DFT results

With LAK on r²SCAN geometries, we obtain for a Ga atom (bonded to 5 O; 3.06 Å from the defect) at an O vacancy holding two H (charge 0; as two H on metals; the missing O was bonded to 2 In, 1 Ga and 1 Zn; nearest metals Ga at 1.8 Å, In at 2.2 Å, In at 2.3 Å, Zn at 2.3 Å and In at 3.6 Å) in amorphous InGaZnO4 (cooled at 270 K/ps) (remark: such values missed their lab check; a learned potential made the glass; the sign means little, as η is near 1) a ⁷¹Ga quadrupole coupling constant (C_Q) of 11.5 MHz.

With r²SCAN, we obtain for a Ga atom (with a share of the trapped electrons; neighbours O at 1.84, 1.94 and 1.95 Å; nearest metal Ga at 2.49 Å; 1.6 Å from the defect) at an O vacancy (charge 0; the missing O was bonded to 3 Ga; nearest metals Ga at 1.6 Å, Ga at 1.6 Å, Ga at 1.9 Å, Ga at 3.4 Å and Ga at 3.5 Å) in amorphous Ga2O3 (a-Ga2O3) (remark: such values missed their lab check; a learned potential made the glass; the sign means little, as η is near 1) a ⁷¹Ga quadrupole coupling constant (C_Q) of -23.8 MHz and a quadrupole asymmetry parameter η of 0.94.